When a regular As-As bond with added NH near the interface of Al2O3 on As-terminated In0.5Ga0.5As(001) (1.2 Å below the upper Al₂O₃/As-terminated In₀.₅Ga₀.₅As(001) interface (interface 1), in the In₀.₅Ga₀.₅As) is calculated with HSE06 hybrid DFT (remark: one site in one model; shallow levels aren't counted; a lower structure may be missing; includes a wider rearrangement of the stack), the equilibrium charge state with EF = E_VBM of In₀.₅Ga₀.₅As is 1 e and the most stable defect charge when the Fermi energy is at the bottom of the In₀.₅Ga₀.₅As conduction band is 0.00 e. When a vacancy–hydrogen defect pair (Va_Si–Hᵢ) in low quartz (silica) (most stable configuration of each charge state) is calculated with HSEsol (remark: depends on the cell's size; not checked against measurements), the relaxation volume (charge state -1, electron reservoir at the VBM) is -45.0 Å³, the relaxation volume ΔV_rel of the -1 charge state, Fermi energy at the conduction band edge is -61.7 Å³, the dE_f/dε_∥ ((001) biaxial strain, tension positive, charge state -1, EF = E_VBM) is 91 meV/%, the minimum ∂E_form/∂ε over orientations, uniaxial tension along [100] with lateral relaxation, charge state -1, Fermi level at Ev is -25 meV/% and the maximum strain derivative of the defect formation energy over orientations, uniaxial tension along [100], charge state -1, Fermi level at the VBM is 77 meV/%. We ran LDA on r2SCAN+rVV10 geometries on a shorted capacitor of polar (Pca21) Hf0.5Zr0.5O2 (001) between Ti-ended TiN(111) electrodes (8 cation planes thick, ordered alloy, rock-salt TiN strained to fit the film, abrupt single-domain model, polarization counted from cubic fluorite, with Hf in place of all the outermost cations at its top interface, polarized toward the top interface) (remark: the same calculation in HSE06 missed its lab check) and found that its Schottky barrier for electrons ΦBn (P away from the contact) is 0.72 eV, its electron Schottky barrier height with polarization pointing toward the interface is 0.85 eV, its hole injection barrier at the electrode from which the polarization points away is 3.29 eV and its hole injection barrier at the electrode to which the polarization points is 3.16 eV. When Hf₀.₅Zr₀.₅O₂:(Ca,Ta) in the polar Pca2₁ phase, on 6.25% and 12.5% of cation sites respectively (cell and ions relaxed to zero stress, single Hf₁₃Zr₁₃Ta₄Ca₂O₆₄ SQS cell, single-domain state, 1 along the long axis, 3 along P measured from the fluorite phase) is calculated with r2SCAN meta-GGA (remark: not checked against measurements), the stiffness tensor element c11 is 332 GPa, the stiffness tensor element c22 is 378 GPa, the stiffness tensor element c33 is 367 GPa, the stiffness tensor element c23 is 124 GPa, the stiffness tensor element c13 is 95 GPa and the stiffness tensor element c12 is 127 GPa. We ran rev-vdW-DF2 on breakdown of CCHCH₂CHCCHCO already adsorbed on platinum (111) into CHCCHCH₂CHC* and CO* (remark: this method missed its lab check) and found that its transition-state energy relative to the adsorbed reactant is 1.11 eV. When a fluorine–manganese defect pair (FN–MnGa) in GaN (gallium nitride) (charge -1, spin 5/2, about C1 symmetry, nucleus: Mn with 3 N at 2.04 to 2.09 Å and 1 F at 2.09 Å, part of the defect and with the most spin) is calculated with r2SCAN on HSE06 geometries, the integrated spin magnetization in the atom's Voronoi volume is 4.470 electrons. We ran r2SCAN meta-GGA on W substituting for Si at the coincidence interface of tetragonal WSi2(110) with Ti-terminated TiN(111) (substituting on the most compressed Si site, one antisite atom per 0.71 nm², matched at 4:9 surface cells, rotated by 0.2°, TiN strained by 1.2% and 0.4%) (remark: not checked against measurements; an idealized interface, with no sites tried inside the TiN) and found that its E_seg relative to a substitutional site in bulk WSi₂ (negative if bound) is -0.99 eV. When one impact of a neutral 25 eV Xe atom on pristine Si(100) in the p(2×2) asymmetric-dimer structure (at normal incidence, aiming point 0.1 Å from the highest Si atom, line of incidence 0.10 Å from surface Si and 1.82 Å from Si at a depth of 1.4 Å, substrate at 0 K) is calculated with r2SCAN molecular dynamics (remark: not checked against measurements; the slab is thin for this impact; one trajectory, not a mean), the kinetic energy of the reflected xenon atom is 3.41 eV, the energy ratio E1/E0 of the scattered Xe projectile is 13.7 %, the final polar angle of the scattered Xe atom relative to the surface normal is 4 degrees and the scattering angle of reflected Xe relative to the incident direction is 176 degrees. When the reaction IrCl(CO)3* → IrCl(CO)2* + CO* on Ir(111) precovered with 15.5 Zn per nm² (1.03 nm² cell) is calculated with harmonic transition-state theory on optB88-vdW//rev-vdW-DF2 (remark: the same calculation in rev-vdW-DF2 missed its lab check on clean surfaces' barriers; the barrier may be too high, as the path starts above the reactants' lowest state; the path may rise further; only an estimate, as no saddle converged; may be too fast, as any rise to the separated fragments isn't counted; further bonds break past the saddle), the log10 of the reactive sticking probability at 300 °C is -3.9. When the reaction 3 Ni(CH2CHCH2)2(g) + AlCl3(g) + 9/2 H2(g) → Ni3Al(s) + 6 CH3CHCH2(g) + 3 HCl(g) is calculated with r2SCAN+rVV10//rev-vdW-DF2 (remark: this method missed its lab check, putting depositions too far uphill), the electronic energy change of the reaction, ΔE is -3.75 eV, the Gibbs reaction energy at 200 °C, all gases at 1 bar each is -4.26 eV, the Gibbs reaction energy at 300 °C, all gases at 1 bar each is -4.49 eV and the Gibbs reaction energy at 400 °C, all gases at 1 bar each is -4.70 eV. When the band of the antisymmetric Ti-Cl stretch of Cl bonded to Hf and Ti (mixed with the antisymmetric Hf-O stretch of OH bonded to two Hf; one mode per cell) at the reacting site after the step O-H* + TiCl4 → O-TiCl3* + HCl on hydroxylated (1̄11)-oriented monoclinic HfO₂ surface with 2.3 × 10¹⁴ terminal and 2.3 × 10¹⁴ bridging OH per cm² (simulation cell of 1.3 nm²) is calculated with rev-vdW-DF2 (remark: not checked against measurements; the product may have lower forms; less sure, as it couples to atoms that were held), the IR intensity per cell with the field normal to the surface is 0.1 km/mol. When the aqueous equilibrium [Hf(OH)2(H2O)6]²⁺ + C6H6O2 ⇌ [Hf(C6H4O2)(H2O)6]²⁺ + 2 H2O (ligand, in any protonation state: catecholate) is calculated with ωB97M-V/C-PCM//B3LYP-D4 with no outer waters (remark: not checked against measurements, and ωB97M-V/SMD's mean absolute error on binding constants is 9.3 log units), the decadic logarithm of Keq at 25 °C is 3.7.